{"compound": "PhMe adsorbed on Mo(110)", "method": "rev-vdW-DF2", "nearest surface Mo distance from adsorbate C [angstrom]": 2.18, "max. C-C bond length (adsorbate) [angstrom]": 1.51}